cubic Al (aluminum) [Fm-3m, cubic], cleavage through a sheet of Au on Al sites in the (111) plane, Γ_Au = 3.63 nm⁻² (1 per 4 primitive 2D cells), cell charge q = 0, cleaved between atomic planes spaced by 2.30 Å by DFT-r2SCAN (remark: this method missed its lab check) → segregation energy per Au atom from the bulk to the relaxed fracture surface (negative for an embrittler) -0.28 eV, relative change in relaxed cleavage energy compared with the pristine crystal -8.5 %
second transition state in the aqueous cleavage of the Sn-O bond of Sn(CH3)(OH)2-OSn(OH)2CH3 (a cluster model of a tin-oxo resist) by H2O2 (keeping its O-O bond), 3 further explicit waters, etchant at 1 mol/L, a path on which the metal first binds the new group; at this point: 2 H transfers by B3LYP-D4/C-PCM → Sn-O bond distance (bond to the leaving group) 2.055 Å, imag. freq. (abs. value) 880 cm-1
the aqueous oxidation of the Si-H bond of SiH2(GeH3)-H (a cluster model of SiGe) by HO2⁻, 3 further explicit waters, etchant at 1 mol/L, multistep oxidation by ωB97M-V/C-PCM//B3LYP-D4 (remark: this method missed its lab check; the change with temperature is unreliable; probably too high, as this functional overestimates saddles with a long O-O bond) → per-bond log10 TST rate (rate in s⁻¹) for 1 M etchant at T = 80 °C 0.3
fluorinated monoclinic HfO2(-111), with 18.3 F per nm², etch step *HfF5 + HCl(g) → *HfF5-Cl + H (on 1 F) (HCl splitting its H-Cl bond), 1.31 nm² cell by r2SCAN+rVV10 (remark: the surface is metastable, as it has a lower form) → Bader charge of the reacting O at the TS -1.32 e, Bader charge of the reacting Hf at the TS 2.81 e, Bader charge of the reacting Cl at the TS -0.47 e, Bader charge of the reacting H at the TS 0.51 e
a-Si$_3$N$_4$ with 4.3 NH$_2$/nm² and 4.3 NH/nm², tricarbonyl(trimethylenemethane)ruthenium adsorbed, 1.16 nm² periodic slab model by transition-state theory on HSE06-D3(BJ)//r2SCAN+rVV10 (remark: not checked against measurements; one patch of a glass that a learned potential made; the slab has a lower form) → E$_a$(molecular desorption, 250 °C) in the Arrhenius rate law 0.65 eV, log10 of the molecular desorption rate constant in s⁻¹ at 150 °C 9.3, log10 of the molecular desorption rate constant in s⁻¹ at 250 °C 10.8, log10 of the molecular desorption rate constant in s⁻¹ at 350 °C 11.8, log10 of the molecular desorption rate constant in s⁻¹ at 450 °C 12.5
amorphous phase of LaAlO$_3$, reaction La-O + HF → La-F + H-O of one molecule with one La-O bond, at one 2.79 Å bond picked for a low transition state, with the attacked La bonded to 6 O, and the leaving O to 4 La at angles of 87°, 127° and 130° to the bond, in the product by r2SCAN+rVV10 (remark: a learned potential made the glass; other bonds change too; the molecule falls apart with no barrier; the attacked bond doesn't fully break) → distance between the attacked La and the leaving O 3.01 Å, distance between the attacked La and the F of the molecule 2.65 Å, distance between the F of the molecule and the transferred H 1.58 Å, internuclear distance r from the migrating H to the leaving-group O 0.99 Å
F–Si bond cleavage in adsorbed SiF on Mo(321), leaving F* and Si* by r2SCAN+rVV10//rev-vdW-DF2 (remark: the same calculation in rev-vdW-DF2 missed its lab check) → activation barrier relative to the adsorbed reactant 0.52 eV
isolated system of one neutral hydrogen atom and one neutral palladium atom, lowest state found, a positive value means Pd is the positive end of the dipole by scalar-relativistic r2SCAN → dipole moment with the atoms 0.25 Å apart 0.47 D, dipole moment with the atoms 0.3 Å apart 0.56 D, dipole moment with the atoms 0.35 Å apart 0.63 D, dipole moment with the atoms 0.4 Å apart 0.68 D, dipole moment with the atoms 0.45 Å apart 0.72 D, dipole moment with the atoms 0.5 Å apart 0.74 D
InAl7N8 [Cm], Ag on In's site, an ordered alloy, with chemical potentials relative to the elements of -0.19 eV for Ag and 0 eV for In by r2SCAN with HSE06 band edges + a polaron self-interaction correction (remark: not checked against measurements) → defect formation energy of the -1 charge state for E$_F$ at the valence band edge 6.69 eV, defect formation energy with E$_F$ halfway between the VBM and CBM 4.42 eV
gas-phase dissociation MnMe(CO)⁺ → MnMe⁺ + CO by ωB97M-V//ωB97X-D3(BJ) (remark: not checked against measurements) → fragmentation energy at 0 K 0.85 eV
tetragonal Ti$_2$N (dititanium nitride) [P4$_2$/mnm, tetragonal], point defect Ge$_{\mathrm{N}}$, rich limits from the elemental reference phases or the onset of spontaneous vacancy formation, neglecting secondary compound phases by optB86b-vdW on r2SCAN geometries (remark: not checked against measurements) → solution energy of Ge under Ti-rich conditions, relative to bulk Ge 1.75 eV, solution energy of Ge under N-rich conditions, relative to bulk Ge 6.11 eV
H/Si(111) at a coverage of one H on each first-layer Si, reaction Si-H* + AlCl3 → Si-AlCl2* + HCl (ligand exchange on a hydrogen-ended surface), computational cell spanning 1.15 nm^2 by HSE06-D3(BJ)//r2SCAN+rVV10 with a ωB97M-V cluster correction (remark: not checked against measurements) → energy barrier relative to the adsorbed reactants 1.80 eV, energy of the transition state with respect to the infinitely separated reactants 1.08 eV, activation barrier for the reverse reaction, starting from the adsorbed products 0.65 eV, overall ΔE‡ including the desorption step (greatest rise from any state to any that follows it) 1.80 eV
amorphous SiO2 with 4.1 OH per nm², reaction O-[C6H12BO2]* + MoO2Cl2 → O-MoOCl2(O[C6H12BO2])* at a full inhibitor layer of pinacolborane (bound by HBpin + H* → BC6H12O2* + H2; 2.8 per nm²), 1.45 nm² cell by ωB97M-V//r2SCAN+rVV10 (remark: not checked against measurements; an unconfirmed saddle; one patch of a glass that a learned potential made; the reference layer relaxed to a lower form; the slab has a lower form) → apparent activation energy relative to the separated reactants 0.61 eV, activation energy from the adsorbed state 1.13 eV
TaN(001)/a-Al$_2$O$_3$/TaN(001) stack with 4.8 extra O atoms per nm², mean line of the regular Al atoms 3 to 5.5 Å from the metal in the amorphous Al2O3 in a stack by LAK ΔSCF on r2SCAN geometries (remark: one small model of the interface; the stack has a lower, rebuilt form; the oxide's binding energies are probably too high) → Al 2p BE (vs. E$_F$, calibrated to one measured line) 75.50 eV
substitutional nitrogen impurity (N_O) in low-density (4.75 g cm⁻³) amorphous InGaZnO$_4$, O site, original bond lengths 1.84 Å (Ga), 2.04 Å (In), 2.11 Å (In) by DFT-r2SCAN (remark: a learned potential made the glass; not checked against measurements, and a related check on crystals missed; a single hole may be bound too weakly; one site in one model) → acceptor level (0/-1) below E$_c$ 0.34 eV, acceptor level (0/-1) above E$_v$ 1.02 eV
gaseous CoCp(C2H4), name: (cyclopentadienyl)(ethylene)cobalt by B2GP-PLYP-D3(BJ)//ωB97X-D3(BJ) (remark: not checked against measurements; spin-contaminated) → ionization energy without geometry relaxation 7.29 eV, adiabatic ionization energy (AIE) 6.66 eV, vertical EA 0.48 eV, EA (adiabatic) 1.02 eV, anion vertical detachment energy 1.10 eV
beta-gallium oxide [C2/m, monoclinic], V$_{\mathrm{O}}$-C$_{\mathrm{O}}$ complex, charge -2, at a 4-fold site of O and a 3-fold site of O, C1 symmetry, local vibrational mode: the only one, mainly a stretch of Ga-C by DFT-r2SCAN (remark: its lab check passed, but had no case like this) → harmonic isotopic shift Δν relative to ¹²C on ¹³C labeling of the defect's C atom -32.3 cm-1
t-ZrO$_2$ (101) slab in vacuum (P42/nmc, 6 cation layers), indexed using lattice constants 3.6 × 3.6 × 5.2 Å, uncoated, 1 V_O and 2 Zr-site La per lateral cell of 45 Å², dopants confined to the second cation plane from the top by one-shot HSE06 on r2SCAN+rVV10 orbitals and geometries (remark: not checked against measurements; the doped film is only metastable) → energy of solution of lanthanum from hexagonal La$_2$O$_3$, forming monoclinic ZrO$_2$ -0.417 eV per La
gas-phase reaction [LuBr3]2 → 2 LuBr3 by PBE0-D3(BJ) (remark: not checked against measurements) → ΔH$_{diss}$(298 K) 209.7 kJ mol⁻¹, reaction entropy at a temperature of 298 K and a pressure of 1 bar 179 J/(mol K)
the gas-phase protolysis BCl3 + HCOOH → BCl2OCHO + HCl by ωB97X-D3(BJ) → S(products) − S(reactants) at 298 K and 1 bar -4.6 J/(mol K), ΔZPVE from reactants to products -10.6 kJ mol⁻¹
h-BN [P63/mmc], Ge on B's site by DD-RSH-CAM (remark: this method missed its lab check) → donor level (+1/0) above E$_v$ 3.70 eV, donor level (+1/0) below E$_c$ 3.03 eV, acceptor level (0/-1) above E$_v$ 4.15 eV, acceptor level (0/-1) below E$_c$ 2.58 eV
heavily tantalum-doped β-Ga$_2$O$_3$ (C2/m) with dopants occupying 8.33% of the gallium sites (3.2×10²¹ atoms/cm³), neutral dopant in a periodic supercell, site coordinated by 6 O, undoped r2SCAN lattice parameters, without SOC by DFT-r2SCAN (remark: not checked against measurements; one dopant per cell can't show mixed charge states; dopant states pin the Fermi level, so the carrier count is an estimate) → ratio of free-electron concentration to dopant concentration 0.67
Ge-substituted Pca2₁ ZrO$_2$, 6.25% of cation sites, (001)-oriented film at -1% epitaxial strain, biaxial, one Zr$_{30}$Ge$_2$O$_{64}$ special quasirandom structure, uniform switching through the Pbcm phase, oxygen ions passing through the cation planes by DFT-r2SCAN (remark: the same calculation in r2SCAN+rVV10 missed its lab check; real films switch at far lower fields) → intrinsic switching field from the maximum slope of the energy path, forward 17.3 MV/cm, E$_c$,int from the path's maximum slope, backward direction 17.5 MV/cm
Al(C2H5)2Cl adsorbed on Al-terminated γ-TiAl(110) by rev-vdW-DF2 (remark: some starts fell apart, so it may be short-lived) → ΔZPVE on adsorption 0 eV, q$_{Bader}$(ads) -1.09 e, adsorption-induced work function change at a coverage of one adsorbate per 1.37 nm² 0.06 eV, top harmonic vibrational frequency of the adsorbed species 2997 cm-1
B at the (21-31) twin boundary in hcp Ru, one solute atom per 0.93 nm² by DFT-r2SCAN (remark: not checked against measurements; the host has moments that may be an artifact) → interstitial-solute surface segregation energy, bulk Ru reference, as-cleaved solute position (negative for favorable segregation) -1.80 eV
gas-phase dissociation AsCl2(SMe)⁺ → AsCl(SMe) + Cl⁺ by ωB97M-V//ωB97X-D3(BJ) (remark: not checked against measurements) → fragmentation energy at 0 K 7.04 eV
(111)-oriented bixbyite In$_2$O$_3$ with 5.1 oxygen atoms per nm² of its clean surface exchanged for bromine at 2 Br per O, in-plane supercell area: 1.78 nm2 by r2SCAN+rVV10 (remark: a rebuilt layer, which a real surface needn't reach) → pre-modification mean Bader charge of surface In that becomes bonded to 1 added Br 1.92 e, mean Bader charge of surface In bonded to 1 added Br, after modification 1.90 e, mean In–O back-bond length before modification, for back bonds that stay intact, surface In bonded to 1 of the added Br 2.177 Å, ⟨d(In–O)⟩ of the intact back bonds after modification for surface In bonded to 1 of the added Br atoms 2.167 Å
hydroxylated alpha-Al$_2$O$_3$ (0001) carrying 15.3 × 10¹⁴ bridging OH/cm², band of the bend of OH bonded to two Al (the 4th highest in wavenumber of 5 such; one mode per cell) at the reacting site after the step O-H* + MoCl5 → O-MoCl4* + HCl, slab model with a cell area of 1.4 nm² by r2SCAN+rVV10 (remark: such values missed their lab check in r2SCAN+rVV10; the product may have lower forms) → harmonic wavenumber 820 cm-1, harmonic wavenumber with deuterium substituted for hydrogen 609 cm-1
4H-silicon carbide, point defect Co$_{\mathrm{Si}}$, polytype 4H, site Si_h, q = +1, N$_{def}$ = 1E20 cm^-3, carrier scattering excluded by r2SCAN + T-matrix and Boltzmann transport (remark: this method missed its lab check on dopants that give free carriers; the defect's scattering is probably a little low) → in-plane (⊥ c) lattice thermal conductivity at room temperature 243 W/(m·K), lattice thermal conductivity along the c axis at room temperature 215 W/(m·K)
Al$_2$O$_3$ on GaAs(001) with Ga termination, mean line of the regular As atoms inside the GaAs in a stack by r2SCAN ΔSCF on HSE06 geometries (remark: one small model of the interface) → E$_B$(As 3d, solid, from GaAs VBM) − E$_B$(As 3d, AsH$_3$ gas, from E$_{vac}$) -8.23 eV
the gas-phase dissociative electron attachment e⁻ + Zr(NH2)(NMe2) → Zr(NH2) + NMe2⁻ by ωB97M-V//ωB97X-D3(BJ) (remark: not checked against measurements; a ground state's spin is unsure; spin-contaminated) → E$_{th}$ (thermochemical, 0 K) 3.24 eV
wurtzite CoO(0001) with 5.7 bridging OH per nm² (a model of cobalt's native oxide), pyridine adsorbed, 1.40 nm² cell by r2SCAN+rVV10 (remark: includes a rearrangement of the surface) → difference in cell dipole moment, after minus before adsorption (positive if its positive end points outward) 0.60 e Å, ΔZPE for adsorption 0.04 eV, adsorption entropy ΔS$_{ads}$ at 250 °C and 1 bar, harmonic approximation -165 J/(mol K)